DFT results

At the scalar-relativistic r2SCAN level, a free pair of neutral boron and chlorine atoms (lowest state identified, atoms colliding head-on, vs. initial relative kinetic energy) (remark: not checked against measurements) shows a distance of closest approach (at 1 eV) of 1.243 Å, a distance of closest approach (at 3 eV) of 1.200 Å, a distance of closest approach (at 10 eV) of 1.097 Å, a distance of closest approach (at 30 eV) of 0.941 Å, a distance of closest approach (at 100 eV) of 0.704 Å and a distance of closest approach (at 300 eV) of 0.4694 Å. At the HSE06 ΔSCF on r2SCAN geometries level, Sb on Si's site in beta-Si3N4 (P63/m) (charge -1, atom: N with 2 Si at 1.71 Å and 1 Sb at 2.06 Å, 1.9 Å from the defect) (remark: such values missed their lab check) shows a core-level N 1s binding-energy shift (relative to the same site in the perfect crystal) of -1.09 eV and a core-level N 1s binding-energy shift (relative to the mean over N's sites in the perfect crystal) of -0.99 eV. According to ωB97M-V/SMD//B3LYP-D4, the first transition state in the aqueous cleavage of the Ge-N bond of Ge(OH)3-NHGe(OH)3 (a cluster model of the oxidised surface of a nitride of Ge) by HF (3 further explicit waters, etchant at 1 mol/L, associative path; at this point: Ge-F forms and H transfer) has a Ge-N Wiberg bond order (bond to the leaving group) of 0.82, an intrinsic atomic orbital charge on the central Ge of 1.71 e, an intrinsic atomic orbital charge on the leaving N of -1.09 e and a Ge-F Wiberg bond order (forming bond) of 0.13. At the HSE06 ΔSCF level, an N atom (bonded to 3 Si at 1.70 to 1.73 Å; 3.8 Å into the amorphous Si3N4 from the interface) in a stack of Si$_{3}$N$_{4}$/Si(001) interface (remark: atoms' shifts narrowly missed their lab check; one small model of the interface) shows a core-level N 1s binding-energy shift (relative to the mean line inside the amorphous Si3N4) of -0.42 eV. At the r2SCAN+rVV10 level, one He atom in a-Si$_{2}$N$_{2}$O (at rest in the lowest-energy site of one cell, centered 2.75 Å from the nearest atom of the pristine glass, shortest contact He–O 2.76 Å) (remark: a learned potential made the glass) shows a harmonic wavenumber of the guest with the glass held still (highest mode) of 180 cm-1, a harmonic wavenumber of the guest with the glass held still (2nd highest mode) of 160 cm-1 and a harmonic wavenumber of the guest with the glass held still (3rd highest mode) of 110 cm-1. According to rev-vdW-DF2, an ordered monolayer of the thiol C18H38S (R-SH → RS* + ½ H2, R = octadecyl) on bare TiN(100) (3.74 molecules per nm², 1 per cell) (remark: not checked against measurements) has a reaction energy per molecule (from the uncoated surface and the gas, negative if favourable) of -2.56 eV, a reaction energy per area (from the uncoated surface and the gas, negative if favourable) of -9.6 eV/nm² and a work function of the uncoated surface of 3.20 eV. At the ωB97M-V//ωB97X-D3(BJ) level, electron-impact cracking of CF$_{3}$CF$_{2}$CH$_{3}$ gas to CH$_{3}$CF$_{2}$⁺ + CF$_{3}$ + 2e⁻ (parent molecule: 1,1,1,2,2-pentafluoropropane) shows a thermochemical threshold energy at 0 K of 11.78 eV. At the rev-vdW-DF2 level, Br ligand detachment on Al-terminated Al$_{3}$Ta(110) (Al(N(CH$_{3}$)$_{2}$)Br → Al(N(CH$_{3}$)$_{2}$) + Br, all species adsorbed) (remark: this method missed its lab check; the top lies below the separated reactants or products) shows an activation barrier from the adsorbed reactant of 0.62 eV. At the r²SCAN level, the (v$_{\mathrm{Zn}}$–Hf$_{\mathrm{In}}$) defect complex in GaInO$_{4}$Zn (P2/m, #10) (q = -1 defect on the In lattice site with d(In–O) = 2.17–2.23 Å (×6), Ga/Zn row-ordered model) (remark: such values missed their lab check, which had only other elements) shows an initial-state Zn 2p binding-energy shift from the perfect crystal (one atom 2.8 Å from the defect's centre) of -0.38 eV, an initial-state Ga 2p binding-energy shift from the perfect crystal (one atom 2.9 Å from the defect's centre) of -0.43 eV, an initial-state Zn 2p binding-energy shift from the perfect crystal (one atom 4.3 Å from the defect's centre) of -0.48 eV, an initial-state Ga 2p binding-energy shift from the perfect crystal (one atom 4.4 Å from the defect's centre) of -0.64 eV and an initial-state Zn 2p binding-energy shift from the perfect crystal (one atom 4.4 Å from the defect's centre) of -0.61 eV. According to r²SCAN, the H$_{\mathrm{i}}$ defect in Re (P6$_{3}$/mmc, #194) (most favorable position, H 6-fold coordinated by Re) has a Bader charge of H of -0.32 e and a Bader volume of H of 2.7 Å³. According to optB88-vdW//rev-vdW-DF2, the CHCHCHCO + O → CCHCHCO + OH reaction with all species adsorbed on Ru(0001) (remark: not checked against measurements) has a reaction energy (each species adsorbed separately) of 0.36 eV. According to RPBE on rescaled rev-vdW-DF2 geometries, the CoSi$_{2}$(111) slab with one Ta atom substituted at the Co site 3.8 Å below its Si-terminated surface (tantalum relaxes away from the ideal site) (remark: the same calculation in rev-vdW-DF2 missed its lab check on pure metals; the thin clean slab is slightly more stable with its upper planes slid) has a substitution energy (Ta taken from solid Ta, Co returned to ferromagnetic solid Co) of 2.15 eV. At the HSE06 level, Al on Hf's site next to a vacancy of O in monoclinic HfO2 (P21/c) (charge +2, spin 1/2, on the O site with 3 Hf at a mean 2.08 Å, about C1 symmetry, nucleus: O with 3 Hf at 2.06 to 2.15 Å, 2.73 Å from the atom with the most spin) shows a principal ¹⁷O hyperfine value (smallest in size) of -2.62 MHz, a principal ¹⁷O hyperfine value (middle in size) of -2.69 MHz, a principal ¹⁷O hyperfine value (largest in size) of -14.8 MHz and a core-polarization part of the isotropic ¹⁷O hyperfine coupling of 3.07 MHz. According to r2SCAN+rVV10, the reaction Ge-O-H* + HfCl4 → Ge-O-HfCl3* + HCl (next cycle's ligand exchange; following O-H* + GeCl4 → O-GeCl3* + HCl and then O-GeCl3* + H2O → O-GeCl2(OH)* + HCl and then O-GeCl2(OH)* + H2O → O-GeCl(OH)2* + HCl and then O-GeCl(OH)2* + H2O → O-Ge(OH)3* + HCl; the grafted Ge is bonded to one O of the surface) on α-cristobalite SiO$_{2}$(101) terminated by 4.9 non-geminal single silanol groups per nm² (lateral cell area of 1.63 nm²) (remark: this method missed its lab check on barriers) has an activation barrier (from the adsorbed state) of 0.92 eV, a transition-state energy (relative to the separated reactants) of -0.57 eV, a reverse barrier (from the adsorbed products) of 0.23 eV and an overall barrier (largest rise from any state to a later one, desorption included) of 1.21 eV. At the scalar-relativistic MP2 level, an isolated pair of neutral Sc and Os atoms (lowest electronic state found, head-on collision, by centre-of-mass energy) (remark: not checked against measurements; lacks spin-orbit coupling, which matters here) shows a distance of closest approach (at 100 eV) of 1.046 Å. According to rev-vdW-DF2, the reaction Al(N(CH3)2)(Cp)* → Al(Cp)* + N(CH3)2* on Al-terminated θ-CuAl2(001) has a Al-N distance in the transition state (breaking bond) of 3.38 Å, a magnitude of the transition state's imaginary frequency (rigid slab) of 50 cm-1, a net Bader charge on the adsorbate in the transition state of -0.62 e and a zero-point correction to the forward barrier of -0.04 eV. According to LAK on r2SCAN geometries, an O atom (bonded to 2 In and 1 Zn; 3.01 Å from the defect) at an O vacancy holding one H (charge +1; as H on metal; the missing O was bonded to 2 In and 1 Zn; nearest metals Zn at 1.8 Å, In at 2.0 Å, In at 2.3 Å, In at 3.3 Å and Zn at 3.5 Å) in amorphous indium gallium zinc oxide with an atomic ratio of In:Ga:Zn = 2:1:3 (remark: such values missed their lab check; a learned potential made the glass) has a quadrupole coupling C_Q of ¹⁷O of 4.85 MHz. According to transition-state theory on ωB97M(2)//PBE0-D3(BJ), the gas-phase reaction MoCp2H2 + NH3 → MoCpH2(NH2) + CpH (remark: not checked against measurements; the saddle lies below the separated products; a ground state's spin is unsure; the barrier from the reactants' complex may be much higher) has a log10 of the rate per molecule in s⁻¹ under 100 Pa of the co-reactant (200 °C) of -21.9, a log10 of the rate per molecule in s⁻¹ under 100 Pa of the co-reactant (300 °C) of -17.6 and a log10 of the rate per molecule in s⁻¹ under 100 Pa of the co-reactant (400 °C) of -14.6. According to r2SCAN+rVV10//rev-vdW-DF2, adsorbed CH$_{3}$C on Al/Rh-terminated RhAl(110) (remark: the same calculation in rev-vdW-DF2 missed its lab check) has a formation energy (against CH4(g) and H2(g)) of 2.37 eV. At the harmonic transition-state theory on rev-vdW-DF2 level, *SiBr$_{2}$I$_{2}$ → *SiBrI$_{2}$ + *Br on C54-TiSi$_{2}$(111) (Si-terminated) (remark: this method missed its lab check on barriers; the path may rise further; only an estimate, as no saddle converged; further bonds break past the saddle) shows a log10 of the forward rate constant in s⁻¹ (200 °C) of 9.8, a log10 of the forward rate constant in s⁻¹ (300 °C) of 10.4, a log10 of the forward rate constant in s⁻¹ (400 °C) of 10.8, a log10 of the backward rate constant in s⁻¹ (300 °C, per site at unit coverages) of 0.2 and a log10 of the reaction probability per collision from the gas (300 °C) of -1.6. According to r2SCAN with HSE06 band edges, B on O's site in WO3 (P21/c) (on the 4e site with 2 W neighbours at a mean 1.91 Å, with the pure elements as reservoirs) (remark: a lower state may be missing; an unsure finite-size correction; not checked against measurements) has a formation energy with Fermi level in mid gap of -4.33 eV and a most stable charge with Fermi level in mid gap of 5 e. According to HSE06 ΔSCF on r2SCAN geometries, Hf on Zr's site in monoclinic ZrO2 (P21/c) (charge 0, atom: O with 2 Zr at 2.05 to 2.16 Å and 1 Hf at 2.06 Å, 2.1 Å from the defect) (remark: such values missed their lab check) has a core-level O 1s binding-energy shift (relative to the same site in the perfect crystal) of 0.01 eV and a core-level O 1s binding-energy shift (relative to the mean over O's sites in the perfect crystal) of -0.24 eV. According to r2SCAN with spin–orbit coupling, PdY (Cmcm, #63) (crystal structure from r2SCAN, cell edges a, c, b in order of increasing length) has a mean Fermi velocity of 5.74 ×10⁵ m/s. At the scalar-relativistic PBE0 level, a free pair of neutral nickel and rubidium atoms (lowest state identified, atoms colliding head-on, vs. initial relative kinetic energy) (remark: not checked against measurements) shows a distance of closest approach (at 1000 eV) of 0.587 Å and a distance of closest approach (at 3000 eV) of 0.4081 Å. According to RPBE on rescaled r2SCAN geometries, the N$_{\mathrm{i}}$ defect in AlRu (Pm$\bar{3}$m, #221) (lowest-energy site, N coordinated by 2 Al and 4 Ru, N from NH$_{3}$ with H$_{2}$ as by-product) (remark: not checked against measurements) has a solution energy (without zero-point energy) of 1.83 eV and a solution energy (with zero-point energy from r2SCAN) of 1.43 eV. At the ωB97M-V//ωB97X-D3(BJ) level, gaseous Hhfac (name: hexafluoroacetylacetone (enol)) shows a C 2p share of the orbital emptied by vertical ionization of 59 %, a O 2p share of the orbital emptied by vertical ionization of 36 % and a root-mean-square radius of the orbital emptied by vertical ionization of 1.6 Å. According to harmonic transition-state theory on rev-vdW-DF2, the reaction Al(CH3CH(CH2)CH3)3Cl* + CoCl* → Al(CH3CH(CH2)CH3)2Cl* + Co(CH3CH(CH2)CH3)Cl* on Al/Co-terminated CoAl(110) (remark: this method missed its lab check on barriers; the program warned about an electronic state; further bonds break past the saddle) has a log10 of the forward rate constant in s⁻¹ (200 °C, per site at unit coverages) of 2.2, a log10 of the forward rate constant in s⁻¹ (300 °C, per site at unit coverages) of 4.0, a log10 of the forward rate constant in s⁻¹ (400 °C, per site at unit coverages) of 5.3 and a log10 of the backward rate constant in s⁻¹ (300 °C, per site at unit coverages) of -1.4. According to rev-vdW-DF2//r2SCAN+rVV10, the reaction Ge2H6(g) → GeH3* + GeH3* (dissociative adsorption) at two neighbouring rebonded atoms at a step's foot (bare Ge and bare Ge) on otherwise H-saturated Si(001)(2×1) containing rebonded SB steps (lateral cell area of 4.73 nm²) (remark: r2SCAN+rVV10 missed its lab check on barriers) has an activation barrier (from the adsorbed state) of 0.51 eV, a transition-state energy (relative to the separated reactants) of -0.15 eV and a reverse barrier of 2.09 eV. According to ωB97X-D3(BJ), the gas-phase protolysis Ru(C2H5)Cp(CO)2 + HI → Ru(C2H5)I(CO)2 + CpH has a Ru-C distance (reacting bond in the first reactant) of 2.25 Å, a Ru-C Mayer bond order (reacting bond in the first reactant) of 1.82, a Hirshfeld charge on the Ru in the first reactant of 0.33 e, a H-I distance (reacting bond in the second reactant) of 1.61 Å and a H-I Mayer bond order (reacting bond in the second reactant) of 0.99. According to LAK on r2SCAN geometries, an O atom (bonded to 3 In; 2.93 Å from the defect) at interstitial H (charge -1; as a hydroxyl; nearest metals Zn at 2.6 Å, In at 2.6 Å, Zn at 3.0 Å, In at 3.0 Å and In at 3.2 Å) in amorphous In-Ga-Zn oxide (In:Ga:Zn = 5:1:3) (remark: such values missed their lab check; a learned potential made the glass; it may ionize in a larger cell; metals trap two of the electrons, and in HSE06 such forms are almost never as stable as charge +1; includes a lasting rearrangement of the glass) has a quadrupole coupling C_Q of ¹⁷O of 3.61 MHz. According to PBE0-D3(BJ)//ωB97X-D3(BJ), gaseous OtBu (name: tert-butoxyl radical) (remark: not checked against measurements) has a vertical ionization energy of 9.63 eV, an adiabatic ionization energy (the cation is rearranged) of 5.91 eV, a vertical electron affinity of 1.42 eV and an anion vertical detachment energy of 1.80 eV. At the B3LYP-D4/C-PCM level, the second transition state in the aqueous cleavage of the Si-N bond of Si(NH2)2F-NHSiH3 (a cluster model of silicon nitride) by OH⁻ (3 further explicit waters, etchant at 1 mol/L, associative path; at this point: H transfer) shows a Si-N distance (bond to the leaving group) of 1.940 Å and a magnitude of the imaginary frequency of 768 cm-1.